Computed values

bare (010) surface of NiSi (space group Pnma, b < a and b < c), N atom (bonded to O and Co, and to Si and Ni of the surface) of intact adsorbed Co(CO)3(NO), 0.89 nm⁻² coverage / r2SCAN ΔSCF on r2SCAN+rVV10 geometries (remark: not checked against measurements; the thin slab distorts; the surface is metastable, as it has a lower form; partly dissociated, with a bond stretched by over 18%; a bond of the surface opens) / N 1s BE shift (adsorbate-free surface WF added, ref. N bound to O and Co in Co(CO)$_{3}$(NO) gas): -5.21 eV / initial-state part of the N 1s shift (relative to N bonded to O and Co in gaseous Co(CO)3(NO), after adding the adsorbate-free surface's work function): -2.19 eV / final-state (screening) part of the N 1s shift (relative to N bonded to O and Co in gaseous Co(CO)3(NO), after adding the adsorbate-free surface's work function): -3.02 eV